Simulation summary

Within TASK, an O-vacancy defect near the Hf0.5Zr0.5O2(100) (orthorhombic)/SiO2 (amorphous) interface (at a depth of 3.0 Å in orthorhombic Hf0.5Zr0.5O2, measured from interface 1) (remark: one site in one model; a nearby site is lower; a lower state of another sort isn't counted; the same calculation in HSE06 missed its lab check) is found to have an ε(+2/+1) − E_VBM (orthorhombic Hf0.5Zr0.5O2) of 3.50 eV.